DFT results

Crystal & System & Functional & Remark & lg of the substrate-to-substrate uptake rate ratio, W(110) divided by Si$_{3}$N$_{4}$, T = 250 °C & lg of the substrate-to-substrate uptake rate ratio, W(110) divided by Si$_{3}$N$_{4}$, T = 400 °C & lg of the substrate-to-substrate uptake rate ratio, W(110) divided by Si$_{3}$N$_{4}$, T = 550 °C \\
\hline
clean W(110) vs. a-Si$_{3}$N$_{4}$, σ(NH$_{2}$) = 4.3 nm⁻², σ(NH) = 4.3 nm⁻² & initial uptake of MoCl5 after the inhibitor benzenethiol (100 Pa; a layer with a one-molecule gap in each cell wherever it stays), precursor partial pressure 10 Pa & transition-state theory on rev-vdW-DF2//r2SCAN+rVV10 (no better than guessing on published processes) & this method missed its lab check on sticking probabilities; first steps on ideal surfaces, not a film's selectivity; one patch of a glass that a learned potential made; the slab has a lower form; this approach missed its lab check on selectivity; uptake on Si3N4 may be too high; uptake on W(110) is rough & 0.0 & 0.5 & 2.4 \\